Calculated properties

## gaseous ReCl5
ωB97M-V//ωB97X-D3(BJ) results
spin multiplicity M of the ground electronic state: 3

## gaseous RuH(CO)3⁺, cation of: tricarbonylhydridoruthenium
ωB97M-V//ωB97X-D3(BJ) results
spin multiplicity of the lowest electronic state: 1

## gaseous RuH2(CO)2⁻, anion of: dicarbonyldihydridoruthenium
ωB97M-V//ωB97X-D3(BJ) results
spin multiplicity of the lowest electronic state: 2

## gaseous Ta(OMe)⁺, cation of: methoxotantalum
ωB97M-V//ωB97X-D3(BJ) results
remark: a ground state's spin is unsure
spin multiplicity of the lowest electronic state: 4